{"formula": "ordered Ga₀.₇₅Al₀.₂₅P", "sg": "P4̄3m, #215", "case": "hydrogen interstitial (Hᵢ), an ordered alloy, with the pure elements as reservoirs", "xc": "rev-vdW-DF2 with HSE06 band edges", "remark": "a lower state may be missing; not checked against measurements", "E_form (EF at midgap) [eV]": 1.53, "q minimizing the formation energy E_f(q) at EF = Eg/2 above the VBM [e]": 1}
{"formula": "clean Cu(110)", "case": "ordered monolayer of the phosphonic acid C4H11O3P (R-PO(OH)2 → RPO3H* + ½ H2, R = butyl), 3.72 molecules per nm², 1 per cell", "xc": "optB88-vdW on rev-vdW-DF2 geometries", "remark": "not checked against measurements; noisy by about 0.05 eV", "Φ_bare [eV]": 4.75}
{"formula": "β-Si3N4", "sg": "P63/m", "case": "interstitial H next to interstitial H, net spin 0 μB at charge +2 and 1 μB at charge +1", "xc": "DD-r2SCAN", "remark": "one charge is never the lowest (negative U); the pair isn't bound at some charges; one vibration describes it poorly; such values missed their lab check", "Huang–Rhys S of the final charge state +2 after a vertical transition at the geometry of charge state +1": 33, "effective harmonic phonon energy of the q = +2 potential energy curve in the +2/+1 configuration coordinate diagram [meV]": 140, "effective harmonic phonon energy of the q = +1 potential energy curve in the +2/+1 configuration coordinate diagram [meV]": 80}
{"formula": "single P atom adsorbed on clean WC(0001) with W as the outermost layer", "xc": "RPBE", "remark": "the same calculation in r2SCAN+rVV10 missed its lab check on barriers", "adatom migration barrier for hopping in the most favourable direction [eV]": 0.620}
{"formula": "reaction Ru(CH3)Cp(CO)2* → Ru(CH2)Cp(CO)2* + H* on Ru(0001) precovered with 6.3 CH3 per nm²", "case": "1.59 nm² cell", "xc": "rev-vdW-DF2", "remark": "this method missed its lab check on clean surfaces' barriers; the barrier may be too high, as the path starts above the reactants' lowest state; the layer rearranges into a higher form than its reference, and a lower one may exist; the search may have missed a lower arrangement of the layer", "transition-state energy relative to that on the clean surface, both referenced to the gas phase [eV]": 1.94}
{"formula": "4H-SiC", "sg": "P6₃mc, #186", "case": "aluminum–beryllium complex (Al_{Si}–Be_{Si}), 4H polytype, charge 0, spin 1/2, on the hexagonal site of Si and the quasi-cubic site of Si, about Cs symmetry, nucleus: Si with 4 C at 1.87 to 1.90 Å, 1.87 Å from the atom with the most spin, mean of 2 alike, the higher in isotropic coupling's size of 2 such", "xc": "r2SCAN on HSE06 geometries", "remark": "the ground state is unsure; may be spin-contaminated; the isotropic part lacks core polarization", "²⁹Si a_iso [MHz]": 15.4, "silicon-29 dipolar hyperfine coupling constant (A∥ − A_iso)/2 [MHz]": 0.45}
{"formula": "amorphous InZnO_x (In/Zn = 1/1)", "case": "O atom (neighbours Zn at 1.92 Å (which has 4 O), Zn at 2.07 Å (4 O), In at 2.11 Å (5 O), In at 2.43 Å (5 O); 2.37 Å from the defect) at interstitial H (charge -1; as H on metal; nearest metals In at 1.8 Å, In at 1.9 Å, Zn at 2.9 Å, Zn at 3.0 Å and Zn at 3.2 Å)", "xc": "DFT-r2SCAN", "remark": "such values missed their lab check; a learned potential made the glass; usually not the lowest form at this charge", "¹⁷O NMR quadrupolar coupling parameter C_Q [MHz]": 5.02, "ηQ": 0.70}
{"formula": "WS₂", "case": "S knock-on, 2H polytype, bonded to 3 W, 150-atom cell at 0 K, at r2SCAN+rVV10's lattice, kicked about 3° off [10-10], 65° from pointing at a bonded neighbour, on a line that passes 1.4 Å from the W atom 3.7 Å ahead, one trajectory after a recoil of 24.8 eV", "xc": "r2SCAN molecular dynamics", "remark": "may be off, as a trajectory didn't conserve energy well", "E_pot(t = 3.7 fs) − E_pot(perfect crystal) [eV]": 1.13, "E_pot(t = 5.6 fs) − E_pot(perfect crystal) [eV]": 2.33, "E_pot(t = 8.55 fs) − E_pot(perfect crystal) [eV]": 4.58, "E_pot(t = 11.68 fs) − E_pot(perfect crystal) [eV]": 7.04, "E_pot(t = 17.4 fs) − E_pot(perfect crystal) [eV]": 10.59, "E_pot(t = 27.4 fs) − E_pot(perfect crystal) [eV]": 12.51}